Computed values

the aqueous cleavage of the Si-Si bond of SiH(GeH3)(SiH3)-SiH3 (a cluster model of SiGe) by HF, 3 further explicit waters, etchant at 1 mol/L, associative path by ωB97M-V/C-PCM//B3LYP-D4 (remark: this method missed its lab check; the change with temperature is unreliable) => common logarithm of the transition-state theory (TST) rate per bond per second in 1 molar etchant at 80 °C -7.7
HCl-mediated Ga–As bond scission in the GaAs model cluster Ga(OH)2(H2O)-AsH2 in water, 1 M pre-complexed etchant, +3 explicit H2O, direct reaction, no adduct formed by r²SCAN-D4/SMD//B3LYP-D4 (remark: this method missed its lab check; the change with temperature is unreliable; a lower path may exist; the metal has fewer neighbors than in many solids, so may react far more easily than its film; the metal may hold too few waters; ωB97M-V's barriers on metals are below measured ones) => log10(k_Eyring/s⁻¹) per bond at 80 °C with 1 mol/L pre-associated etchant 1.6
the aqueous cleavage of the Si-Si bond of Si(SiH3)(OH)2-SiH3 (a cluster model of silicon) by HF with HCl, 3 further explicit waters, etchant at 1 mol/L, its parts already together, associative path by LC-ωPBE-D3(BJ)/SMD//B3LYP-D4 (remark: this method missed its lab check; the change with temperature is unreliable) => log10(k_Eyring/s⁻¹) per bond at 80 °C with 1 mol/L pre-associated etchant -4.7
Si–Si bond cleavage in the SiGe cluster model SiH2(OH)-Si(SiH3)2GeH3 by HF2⁻ in aqueous solution, microsolvated by 3 extra waters, 1 mol/L etchant, associative route by PBE0-D3(BJ)/SMD//B3LYP-D4 (remark: this method missed its lab check; the change with temperature is unreliable; rough, as its top isn't a saddle) => common logarithm of the transition-state theory (TST) rate per bond per second in 1 molar etchant at 80 °C -0.4
aqueous Ge-Sn scission with HF2⁻ as the etching species (GeH2(OH)-SnH3 cluster for GeSn), direct mechanism with no adduct intermediate, 3 additional explicit waters, etchant concentration 1 mol/L by r²SCAN-D4/SMD//B3LYP-D4 (remark: this method missed its lab check; the change with temperature is unreliable) => common logarithm of the transition-state theory (TST) rate per bond per second in 1 molar etchant at 80 °C -2.6
aqueous Hf-O scission with HF2⁻ as the etching species (Hf(OH)3-OHf(OH)3 cluster for HfO2), no further explicit waters, etchant at 1 mol/L, a path on which the metal first binds the new group by LC-ωPBE-D3(BJ)/SMD//B3LYP-D4 (remark: this method missed its lab check; the change with temperature is unreliable; the metal has fewer neighbors than in many solids, so may react far more easily than its film; the metal may hold too few waters; with so few waters the separated reactants lie too high, so the etchant seems too reactive; ωB97M-V's barriers on metals are below measured ones; forms with a further bridge, which can be much lower, were left out) => common logarithm of the transition-state theory (TST) rate per bond per second in 1 molar etchant at 80 °C 3.8
aqueous Si-O scission with HF2⁻ as the etching species (Si(OH)3-OSi(OH)3 cluster for SiO2), microsolvated by 3 extra waters, 1 mol/L etchant, associative route by PBE0-D3(BJ)/SMD//B3LYP-D4 (remark: this method missed its lab check; the change with temperature is unreliable) => common logarithm of the transition-state theory (TST) rate per bond per second in 1 molar etchant at 80 °C 5.1
Ge-H bond cleavage in Ge(SiH3)3-H (SiGe cluster model) by aqueous HF, direct mechanism with no adduct intermediate, 3 additional explicit waters, etchant concentration 1 mol/L by r²SCAN-D4/SMD//B3LYP-D4 (remark: this method missed its lab check; the change with temperature is unreliable; ωB97M-V's barriers for Ge and SiGe are far above those from measured etch rates) => common logarithm of the transition-state theory (TST) rate per bond per second in 1 molar etchant at 80 °C -8.3
the aqueous cleavage of the Ti-N bond of Ti(NH2)3-NHTi(NH2)3 (a cluster model of a nitrogen-rich nitride of Ti) by HCl, 3 further explicit waters, etchant at 1 mol/L, its parts already together, direct path with no adduct by LC-ωPBE-D3(BJ)/SMD//B3LYP-D4 (remark: this method missed its lab check; the change with temperature is unreliable; the metal has fewer neighbors than in many solids, so may react far more easily than its film; the metal may hold too few waters; ωB97M-V's barriers on metals are below measured ones; forms with a further bridge, which can be much lower, were left out) => log10(k_Eyring/s⁻¹) per bond at 80 °C with 1 mol/L pre-associated etchant 4.4
aqueous cleavage of the Si-Si bond of SiH-Si across the dimer of a nine-atom cage cut from Si(100) and capped with H (a cluster model of silicon) by F⁻, microsolvated by 3 extra waters, 1 mol/L etchant, associative route by PBE0-D3(BJ)/SMD//B3LYP-D4 (remark: this method missed its lab check; the change with temperature is unreliable) => common logarithm of the transition-state theory (TST) rate per bond per second in 1 molar etchant at 80 °C -2.5
reaction of the silicon oxynitride model cluster Si(OSiH3)2(OH)-NHSiH3 with HF in water to break the Si–N bond, microsolvated by 3 extra waters, 1 mol/L etchant, associative route by ωB97M-V/C-PCM//B3LYP-D4 (remark: this method missed its lab check; the change with temperature is unreliable; ωB97M-V's Si-N barriers are far below those from measured etch rates) => common logarithm of the transition-state theory (TST) rate per bond per second in 1 molar etchant at 80 °C 2.2
aqueous cleavage of the Si-N bond of Si(OH)3-NHSiH3 (a cluster model of silicon nitride) by water (helped by NH4⁺), microsolvated by 3 extra waters, 1 mol/L etchant, associative route by PBE0-D3(BJ)/SMD//B3LYP-D4 (remark: this method missed its lab check; the change with temperature is unreliable; ωB97M-V's Si-N barriers are far below those from measured etch rates) => common logarithm of the transition-state theory (TST) rate per bond per second in 1 molar etchant at 80 °C 1.2